| Crystal | Symmetry | Functional | Remark | Result |
|---|---|---|---|---|
| NiPtRh2 | I-4m2, no. 119 | r2SCAN | - | Drude plasma energy ħΩ_p 5.40 eV; root-mean-square Fermi velocity 3.52 ×10⁵ m/s; interconnect figure of merit ρλ 7.06 ×10⁻¹⁶ Ω m²; smallest intraband plasma frequency 4.43 eV; plasma frequency along the direction where it is highest 5.82 eV; product of resistivity and electron mean free path along the most favourable axis 6.39 ×10⁻¹⁶ Ω m² |
| Cu5MnNi6 | P2/m, no. 10 | r2SCAN | - | Mn local moment 3.56 μB |
| GeP2S3Sc6 | C2/m, no. 12 | r2SCAN | metallic, and in good metals electrons carry most of the heat | K/G 1.44; P-wave velocity V_P 7.10 km s⁻¹; transverse sound velocity 4.26 km s⁻¹; v_m 4.71 km s⁻¹; Debye temperature 529 K; minimum lattice thermal conductivity 1.2 W/m·K |
| Cs2I5Ti | I4mm, no. 107 | r2SCAN+U+rVV10 | - | Néel temperature 0.75 K; magnetic transition temperature from mean-field theory (MFT) 1.6 K; Curie-Weiss temperature θ_CW -4.4 K; bandwidth of spin-wave excitations 1.6 meV; spin-wave velocity along the fastest direction 1.2 km s⁻¹; velocity of the slowest spin waves 0.27 km s⁻¹ |
| C6H18N16O6 | P-1, no. 2 | r2SCAN+rVV10 shifted to the HSE06 gap | - | index of refraction at 36° to the b-axis for a wavelength of 589 nm 1.50; RI at 589 nm (30° from the c axis) 1.90; refractive index at 589 nm in a direction 46° from the a axis 2.28 |
| HoSbZr | I4/mmm, no. 139 | r2SCAN+rVV10 | - | μ_Ho (excl. 4f moments) 0.04 μB; μ_Zr (excl. 4f moments) 0.04 μB |
| ZrTaSe4 | P2/m | r2SCAN+rVV10 | - | perceptual lightness L* 68; CIELAB a* -1; color parameter b* 16; CIELAB chroma C* 16 |
| HfAu4Zn3 | P4/mmm | r2SCAN | - | formation enthalpy -0.30 eV per atom |
| Br3F2HRb6 | C2/m, no. 12 | r2SCAN+rVV10 | - | Rb–F nearest-neighbor distance 2.90 angstrom; Rb–H nearest-neighbor distance 2.99 angstrom; Rb–Br nearest-neighbor distance 3.30 angstrom |
| Ce2Cl3O | C2/m, no. 12 | r2SCAN+U | - | avg. Bader charge (Ce) 1.82 e; avg. Bader charge (O) -1.38 e; avg. Bader charge (Cl) -0.76 e |
| NaNb2O4(AsO4) | P21/c | r2SCAN shifted to the HSE06 gap | - | optical absorption edge at 1 μm⁻¹ (direct transitions only) 4.49 eV; theoretical absorption onset relative to the band gap 0.04 eV; optical absorption edge at 10 μm⁻¹ (direct transitions only) 4.97 eV; α at 589 nm (direct transitions only) 0.00 per μm; ideal solar conversion efficiency of a 0.5 micron thick PV cell without phonon-assisted absorption 0.0 % |
| Cl10Cs3ORu2 | I4/mmm, no. 139 | HSE06 | - | theoretical bandgap 0.81 eV |